Computed values

Ni6MnO8 (R-3m, no. 166) / DFT (PBE) / lattice constant a: 5.923 Å / lattice constant c: 14.34 Å / density: 6.117 g/cm³ / mean distance to the nearest neighbour: 2.008 Å / shortest distance from Ni to its first shell of neighbours: 2.083 Å / longest distance from Ni to its first shell of neighbours: 2.095 Å
rhombohedral BaTiO3, +1.6% strain applied along the [0001] axis / DFT (PBEsol) / lattice constant a: 5.648 Å / lattice constant c: 7.067 Å / density: 5.950 g/cm³ / mean distance to the nearest neighbour: 2.056 Å / shortest distance from O to its first shell of neighbours: 1.874 Å / longest distance from O to its first shell of neighbours: 1.874 Å; vs observed: unstrained BaTiO3 (perovskite, P4mm): density 6.02 g/cm³; unstrained BaTiO3 (rhombohedral, R3m): a = 5.656, c = 6.951 Å (hexagonal axes)
Sr2ZrRuO6 (P4/mmm, no. 123) / DFT (PBEsol) (remark: not the ground state) / lattice constant a: 4.016 Å / lattice constant c: 8.072 Å / density: 5.912 g/cm³ / mean distance to the nearest neighbour: 2.153 Å
Ag4SeTe (Pc) / r2SCAN meta-GGA / lattice constant a: 7.807 Å / lattice constant b: 4.458 Å / lattice constant c: 8.966 Å / density: 8.095 g/cm³ / mean distance to the nearest neighbour: 2.760 Å / β of the conventional cell: 123.0 °